Simulation summary

monoclinic hafnium(IV) oxide, nearest-neighbor Ca_Hf–Nb_Hf pair, charge -2, spin 1/2, about C1 symmetry, nucleus: O with 3 Hf at 2.08 to 2.28 Å and 1 Nb at 2.27 Å, 2.27 Å from the atom with the most spin / PBEsol on HSE06 geometries (remark: the sign means little, as η is near 1) / quadrupole coupling eQVzz/h of ¹⁷O: -1.04 MHz
baddeleyite (zirconium(IV) oxide), Ti_Zr center, charge -1, spin 1/2, about C1 symmetry, nucleus: O with 1 Ti at 2.03 Å and 2 Zr at 2.04 to 2.11 Å, 2.03 Å from the atom with the most spin / r2SCAN on HSE06 geometries / quadrupole coupling eQVzz/h of ¹⁷O: -1.06 MHz / net spin on the atom (in its Voronoi cell): 0.012 electrons